r2SCAN run on RbCl (space group P6_3/mmc) finished: density ρ = 2.79 g/cm3, energy relative to competing phases = 24 meV/atom, atomisation energy per atom = 3.22 eV per atom [experimental value: RbCl (Fm-3m): cohesive energy 639 kJ/mol, or 3.31 eV per atom (heats of formation); RbCl (cubic, Fm-3m): density 2800 kg/m³ (298 K)]
r2SCAN run on LaPd4Ag(130) slab (space group Cmmm) finished: E_vac − EF = 4.11 eV
r2SCAN run on In6MoO12 (space group R3) finished: κ_lat along the a axis at 300 K from the phonon Boltzmann equation in r2SCAN = 3.23 W/m·K, lattice thermal conductivity along the b axis at 300 K (BTE, r2SCAN) = 3.23 W/m·K, c-axis κ_lat at 300 K from first-principles Boltzmann transport (r²SCAN) = 3.44 W/m·K, phonon mean free path at 50% cumulative lattice thermal conductivity at 300 K (BTE, r2SCAN) = 49.2 nm, Tr(κL)/3 of the isotopically pure material at 300 K (BTE, r2SCAN functional) = 3.31 W/m·K, proportion of heat-carrying phonon scattering due to four-phonon interactions in an r2SCAN BTE calculation at 300 K = 13.0 %
PBEsol run on YSc6Se8 (space group Fm-3m), wavelength: 633, thickness: 10 finished: mean absorption cross section per unit volume of a small sphere in water at wavelengths from 400 to 700 nm = 12.5 μm² per μm³, mean absorption cross section per unit volume of a small sphere in water at wavelengths from 700 to 1350 nm = 23.7 μm² per μm³, ⟨ε2^inter⟩ (λ = 800–2500 nm) = 5.0
Boltzmann equation in r2SCAN run on K2B2OS4 (space group Pbcn), temperature: 300 finished: average frequency-normalised phonon linewidth at 300 K (Boltzmann transport, r2SCAN) = 10.08 %
r2SCAN+rVV10 run on In2Sn(11-20) slab (space group P-3m1) (remark: perhaps lowered by a distortion) finished: E_surf = 0.53 J/m^2
r2SCANh run on ZnInPTe (space group R3m) finished: calculated band gap = 1.39 eV
r2SCAN run on ZnGa3ON3 (space group P3m1) finished: net magnetization = 0.00 Bohr magnetons per atom